Compound  Symmetry  Case  Theory  Remark  Result  observed
intermetallic IrPt  P-6m2, #187  periodic 3/3 multilayer  rev-vdW-DF2  -  electronic density of states near the Fermi level (within about 0.4 eV) 1.396 states/eV per atom  -
intermetallic Y2Ag2MgSn  P3m1, #156  periodic 1/1 multilayer  r²SCAN  -  electronic density of states near the Fermi level (within about 0.4 eV) 0.639 states/eV per atom  -
intermetallic YFeCuNi3  P-6m2, #187  -  r²SCAN  -  electronic density of states near the Fermi level (within about 0.4 eV) 0.639 states/eV per atom; spin polarization near the Fermi level -44.75 %; maximum local spin moment 2.857 Bohr magnetons  -
ordered SnS0.5Se0.5Te  P3m1, #156  -  PBE+D3(BJ)  -  electronic density of states near the Fermi level (within about 0.4 eV) 0.422 states/eV per atom  -
tin zirconium ruthenium oxide Sn2ZrRuO6  R3m, #160  -  PBEsol  -  electronic density of states near the Fermi level (within about 0.4 eV) 0.353 states/eV per atom; spin polarization near the Fermi level -61.88 %; maximum local spin moment 1.030 Bohr magnetons  -
manganese monoantimonide  P6_3/mmc, #194  -  PBEsol  -  electronic density of states near the Fermi level (within about 0.4 eV) 0.822 states/eV per atom; spin polarization near the Fermi level -31.01 %; maximum local spin moment 2.877 Bohr magnetons  ordered moment = 3.3 μB (NiAs type, powder, for Mn, 293 K, magnetic form factor extrapolated to zero scattering vector, neutron diffraction)
MnP-type platinum monosilicide  -  -  PBE  -  electronic density of states near the Fermi level (within about 0.4 eV) 0.235 states/eV per atom  -
ordered Hf0.5Ti0.5Si  Pmc2_1, #26  periodic 3/3 multilayer  PBE  -  electronic density of states near the Fermi level (within about 0.4 eV) 0.359 states/eV per atom  -
intermetallic PdCuInBi  P3m1, #156  -  r2SCAN+rVV10  -  electronic density of states near the Fermi level (within about 0.4 eV) 0.358 states/eV per atom  -
intermetallic Ir2Pd3  Immm, #71  -  PBE  -  electronic density of states near the Fermi level (within about 0.4 eV) 1.363 states/eV per atom  -
ScAg2Mg  Fm-3m  -  PBEsol  -  electronic density of states near the Fermi level (within about 0.4 eV) 0.642 states/eV per atom  -
hafnium tungsten carbide HfWC  P3m1, #156  -  PBE  -  electronic density of states near the Fermi level (within about 0.4 eV) 0.428 states/eV per atom  -
hexagonal close-packed zirconium  -  -  r²SCAN  -  electronic density of states near the Fermi level (within about 0.4 eV) 0.953 states/eV per atom  -
ZrTi  P-6m2  1 + 1 superlattice  revPBE  -  electronic density of states near the Fermi level (within about 0.4 eV) 1.294 states/eV per atom  -
L12 Ni3Ge  Pm-3m, #221  -  LDA  doubtful  electronic density of states near the Fermi level (within about 0.4 eV) 0.584 states/eV per atom  -
C1 Si3 Sn2  Cm, #8  -  LAK  -  electronic density of states near the Fermi level (within about 0.4 eV) 0.322 states/eV per atom  -